Calculated properties

Compound & Symmetry & Case & Theory & Remark & Result \\
\hline
Cu2CdTiS4 & I-42m & - & HSE06 hybrid DFT & - & volumetric mass density 4.222 g/cc; mean nearest-neighbour distance 2.325 Å; cell parameter a 5.541 Å; c-axis length 10.65 Å; avg. NN distance at the Cd site (4 neighbors) 2.541 Å \\
Y$_{2}$Fe$_{2}$CSi$_{2}$ & C2/m & external pressure of 6 GPa & HSE06 hybrid DFT & - & minimum optical phonon frequency ω$_{min}$ at the Γ point (imaginary modes negative) 164.3 cm-1 \\
Ag2AuCoO4 & Pm & - & r2SCANh & doubtful: it relaxed to a cell whose proportions differ from the given one's by over 8% & atomic volume 14.3 Å³/atom \\
MgSn$_{4}$Se$_{5}$ & R$\bar{3}$m & ε$_{biax}$ = -1% in the (0001) plane & DFT (PBEsol) & - & atomic volume 25.1 Å³/atom \\
Y2ZrO3 & I4/mmm & on the lattice of Y2ZrN3 & r2SCAN meta-GGA & - & mean nearest-neighbour distance 2.322 Å; avg. NN distance at the O site (6 neighbors) 2.396 Å \\
PtAlSi & P4/nmm & with the lattice vectors of PtGaSi & DFT (PBEsol) & - & product of resistivity and electron mean free path along the c direction 15.46 10⁻¹⁶ Ω m² \\
tetragonal SrC$_{2}$ & - & ε$_{biax}$ = -4.5% in the (001) plane & PBEsol+D3(BJ) & - & strain energy 35.27 meV/atom; avg. in-plane stress (+ = tension) -7.742 GPa \\
FeGa$_{2}$Si & P6$_{3}$/mmc & -3.6% (0001) biaxial strain, out-of-plane dimension fixed & HISS & without LO-TO splitting & ω$_{max}$(Γ) 481 cm-1 \\
Cd$_{5}$Mn$_{3}$Se$_{4}$Te$_{4}$ & R3m & with the lattice vectors of Cd$_{5}$Zn$_{3}$Se$_{4}$Te$_{4}$ & HSEsol & - & maximum spin magnetic moment on a single atom 4.584 μB \\
InIBr$_{2}$ & Cm & - & DFT-LDA & doubtful & effective mass of electrons 0.29 m_0 \\
SO3 & P21/c & - & r2SCAN+D3(BJ) & - & calculated direct band gap 6.276 eV \\
Al$_{6}$Si$_{5}$ & R$\bar{3}$c & - & HSE06 hybrid DFT & - & calculated VBM–CBM gap 1.00 eV \\
CsMgAuSe2 & P2/c & - & SevenNet-l3i5 (machine-learned potential) & - & atomic volume 31.5 Å³/atom \\
alpha-ThSi2-type LaSi$_{2}$ & I4$_{1}$/amd & - & rev-vdW-DF2 & without LO-TO splitting & ω$_{max}$(Γ) 400 cm-1 \\
CaNiSi2 & R-3m & - & HSE06 hybrid DFT & - & formation energy from the elements -0.58 eV atom⁻¹ \\
LuNi$_{2}$P$_{2}$ & P$\bar{3}$m1 & - & r2SCAN meta-GGA & - & phonon contribution to the basal-plane electrical resistivity at room temperature 22.54 uOhm cm; ρ$_{c}$ (phonon-limited, 300 K) 34.42 uOhm cm; electron-phonon interaction constant lambda 0.596; electron mean free path λ (300 K) 4.958 nm \\
BaSr3S4 & Cmmm & - & HSE06 hybrid DFT & - & minimum optical phonon frequency ω$_{min}$ at the Γ point (imaginary modes negative) 77.66 cm-1 \\
Ba$_{2}$SrCdS$_{4}$ & Cmmm & - & WC & doubtful: it includes the strain energy of another functional's geometry & formation energy from the elements -1.63 eV atom⁻¹ \\
Zr$_{4}$C$_{3}$O & Pm$\bar{3}$m & - & r2SCAN meta-GGA & - & formation energy from the elements -1.54 eV atom⁻¹ \\
InGeAsS & P3m1 & - & rev-vdW-DF2 & - & elastic modulus C$_{13}$ 17.80 GPa; elastic modulus C$_{33}$ 27.46 GPa; elastic modulus C$_{44}$ 15.56 GPa; ν (Hill average) 0.234 \\
CaSn$_{2}$Te$_{3}$ & P$\bar{3}$m1 & - & DFT (PBEsol) & - & Θ$_{D}$ (elastic) 223.6 K \\
In$_{7}$PAs$_{6}$ & R3m & external pressure of 6 GPa & r2SCAN meta-GGA & - & minimum optical phonon frequency ω$_{min}$ at the Γ point (imaginary modes negative) 24.62 cm-1 \\
TaAgPd & Ama2 & - & DFT-LDA & doubtful: it includes the strain energy of another functional's geometry & ΔE$_{mix}$ vs. Cmcm TaPd$_{2}$ and Cmcm TaAg$_{2}$ -36.03 meV/atom \\
YAu$_{2}$Zn$_{3}$ & P6/mmm & - & BLYP & - & electronic DOS in a window of about ±0.2 eV centered on the Fermi energy 0.457 states/eV per atom \\
LuMgNO & P4/mmm & ε$_{biax}$ = +2% in the (110) plane & r2SCAN meta-GGA & - & minimum optical phonon frequency ω$_{min}$ at the Γ point (imaginary modes negative) 45.25 cm-1 \\
Sn$_{2}$S$_{2}$SeTe & P3m1 & - & HSE06+D3(BJ) & - & electronic DOS in a window of about ±0.2 eV centered on the Fermi energy 0.125 states/eV per atom; isotropic shear modulus μ (Hill approximation) 20.76 GPa; Young's modulus E in the Hill approximation 53.12 GPa; elastic modulus C$_{11}$ 99.73 GPa; elastic modulus C$_{12}$ 44.68 GPa; elastic modulus C$_{13}$ 19.48 GPa \\
Zr$_{2}$CoNi & P2$_{1}$/m & - & r2SCAN+rVV10 & - & electronic DOS in a window of about ±0.2 eV centered on the Fermi energy 0.807 states/eV per atom \\
Ti$_{2}$CoAl$_{3}$ & R$\bar{3}$m & external pressure of 4 GPa & HSE06 hybrid DFT & - & calculated VBM–CBM gap 0.00 eV \\
Mg3ZnS2Te2 & R3m & - & PET-OMat-S (machine-learned potential) & without LO-TO splitting & ω$_{max}$(Γ) 356 cm-1 \\
Cu6AsN & Fm-3m & - & SOGGA11 & - & refractive index difference n$_{e}$ − n$_{o}$ 0.000 \\
BaSr$_{3}$Ni$_{4}$Si$_{4}$ & I4mm & +2.25% (100) biaxial strain, out-of-plane dimension fixed & DFT (PBEsol) & - & electronic DOS in a window of about ±0.4 eV centered on the Fermi energy 0.709 states/eV per atom; strain energy 4.947 meV/atom; avg. in-plane stress (+ = tension) 1.483 GPa \\
Ba$_{3}$Rh$_{6}$ZnCd$_{2}$ & C2/m & - & PET-OMat-S (machine-learned potential) & - & isotropic shear modulus μ (Hill approximation) 20.63 GPa; Young's modulus E in the Hill approximation 55.40 GPa; maximum zone-centre vibrational frequency of the computational cell 210.8 cm-1; ΔE$_{mix}$ vs. R$\bar{3}$m BaRh$_{2}$Zn and R$\bar{3}$m BaRh$_{2}$Cd 6.116 meV/atom; ν (Hill average) 0.342; longitudinal sound speed in the polycrystalline material 3.493 km/s \\